Calculated properties

## Hf1 S2 Se4 V2 (P3m1)
DFT (r2SCAN) results
average DOS within approximately ±0.2 eV of the Fermi level: 0.394 states/eV per atom
spin polarization around the Fermi energy: 80.87 %
largest local spin magnetic moment μ_spin: 1.349 μ_B

## Ba1 Bi2 Mg2 (I4/mmm)
sX-LDA results
calculated minimum direct energy gap: 0.513 eV

## LiNaNb2S6 (Pmm2)
DFT (PBEsol) results
lowest ω_opt(Γ) (< 0 if imaginary): -89.36 1/cm

## Ta2W2Ti (I4mm)
hybrid DFT (HSE06) results
calculated electronic band gap: 0.00 eV